First-principles data

Within r2SCAN+rVV10, Ga7InSb8 (No. 216) (at a temperature of 600 K) is found to have a third-order force as a percentage of the second-order force for classical thermal displacements of 25 and a four-phonon share of heat-carrying phonon scattering in per cent of 28.
Within r2SCAN+rVV10 and r2SCAN, CuK2As (No. 63) is found to have an average LO phonon energy of 18 meV.
Within HSE06 + SOC, n-type carriers in CdHgOSe (No. 29) is found to have a peak relaxation-time-normalized power factor at 600 K with S at least 100 μV K⁻¹ in absolute value of 2.1 ×10¹⁰ W/(m K² s) and a peak relaxation-time-normalized power factor at 900 K with S at least 100 μV K⁻¹ in absolute value of 4.3 ×10¹⁰ W/(m K² s).
Within r2SCAN, Cu3NbTeSe3 (R3m) is found to have a distance to the convex hull of 0.0 meV per atom, a cohesive energy per atom of 4.04 eV per atom, a D_calc of 5.69 g/cm3 and a ΔH_f (incl. SOC) of -0.543 eV per atom.
Within HSE06 + SOC, holes in MgHg2CdS4 (I-42m) is found to have a Seebeck coefficient α for a doping density of 1e+18/cm³ at 600 K of 687 μV/K, a Seebeck coefficient α for a doping density of 1e+19/cm³ at 600 K of 489 μV/K, a Seebeck coefficient α for a doping density of 1e+20/cm³ at 600 K of 296 μV/K and a Seebeck coefficient α for a doping density of 1e+21/cm³ at 600 K of 129 μV/K.
Within r2SCAN and HSE06, AgIrF5 (C2/c) is found to have a frequency of the strongest IR mode of 553 cm^-1, an intensity of the strongest IR band of 492 km/mol, an infrared intensity sum of 1573 km/mol and an ω_LO,max of 633 cm^-1.
Within r2SCAN, ZnSrO2 (No. 62) is found to have an elastic compliance S11 at 0 K of 6.89 1/TPa, an elastic compliance S22 at 0 K of 5.23 1/TPa, an elastic compliance S33 at 0 K of 5.96 1/TPa, an elastic compliance S12 at 0 K of -1.20 1/TPa, an elastic compliance S13 at 0 K of -1.54 1/TPa and an elastic compliance S23 at 0 K of -1.35 1/TPa.
Within r2SCAN, MgSrH4 (No. 36) is found to have an average volume per atom of 12.4 Å^3/atom.
Hole carriers in Zn2SeS (No. 160) was studied in r2SCAN + SOC, where its peak thermoelectric power factor per relaxation time at room temperature equals 6.6 ×10¹⁰ W/(m K² s), its peak thermoelectric power factor per relaxation time at 600 K equals 22 ×10¹⁰ W/(m K² s) and its peak thermoelectric power factor per relaxation time at 900 K equals 45 ×10¹⁰ W/(m K² s).
N-type carriers in Ti2SrBaO6 (No. 107) was studied in HSE06 + SOC, where its peak thermoelectric power factor per relaxation time at room temperature equals 8.4 ×10¹⁰ W/(m K² s), its peak thermoelectric power factor per relaxation time at 600 K equals 24 ×10¹⁰ W/(m K² s) and its peak thermoelectric power factor per relaxation time at 900 K equals 54 ×10¹⁰ W/(m K² s).
wurtz-stannite ZnAg2SiS4 (at a temperature of 300 K) was studied in r2SCAN, where its frequency at 50% cumulative lattice thermal conductivity equals 27 cm^-1 and its frequency at 90% cumulative lattice thermal conductivity equals 99 cm^-1.
ScSn2 (I41/amd) was studied in r2SCAN, where its rms displacement of Sc along c at 298 K equals 0.092 Å, its root-mean-square displacement of scandium perpendicular to the c axis at 298 K equals 0.092 Å, its rms displacement of Sn along c at 298 K equals 0.104 Å and its root-mean-square displacement of tin perpendicular to the c axis at 298 K equals 0.090 Å.
Within HSE06 + SOC, hole carriers in Ga2SbP (No. 122) is found to have a peak relaxation-time-normalized power factor at room temperature with S at least 100 μV K⁻¹ in absolute value of 6.0 ×10¹⁰ W/(m K² s) and a peak relaxation-time-normalized power factor at 600 K with S at least 100 μV K⁻¹ in absolute value of 23 ×10¹⁰ W/(m K² s).
Holes in chalcopyrite ZnSnP2 (I-42d) was studied in r2SCAN + SOC, where its Seebeck coefficient α for a doping density of 1e+18/cm³ at 600 K equals 621 μV/K, its Seebeck coefficient α for a doping density of 1e+19/cm³ at 600 K equals 424 μV/K, its Seebeck coefficient α for a doping density of 1e+20/cm³ at 600 K equals 234 μV/K and its Seebeck coefficient α for a doping density of 1e+21/cm³ at 600 K equals 82 μV/K.
Within r2SCAN + SOC, hole carriers in beta-TaON (No. 14) is found to have a Seebeck coefficient α for a doping density of 1e+18/cm³ at 900 K of 836 μV/K, a Seebeck coefficient α for a doping density of 1e+19/cm³ at 900 K of 638 μV/K, a Seebeck coefficient α for a doping density of 1e+20/cm³ at 900 K of 440 μV/K and a Seebeck coefficient α for a doping density of 1e+21/cm³ at 900 K of 247 μV/K.
Within r2SCAN + SOC, n-type carriers in AuYSrSe3 (No. 11) (remark: The undoped crystal's own electrons and holes change the coefficient by 10 μV/K or more up to 10¹⁸ per cm³ at 600 K and up to 10¹⁹ at 900 K, and the second set's often at heavier doping and lower temperature too. Those values hang on the gap, and on giving electrons and holes the same relaxation time. r2SCAN usually makes a gap too narrow. HSE06 gives these bands a gap of 0.91 eV) is found to have a Seebeck coefficient α for a doping density of 1e+18/cm³ at 900 K of -132 μV/K, a Seebeck coefficient α for a doping density of 1e+19/cm³ at 900 K of -232 μV/K and a Seebeck coefficient α for a doping density of 1e+20/cm³ at 900 K of -171 μV/K.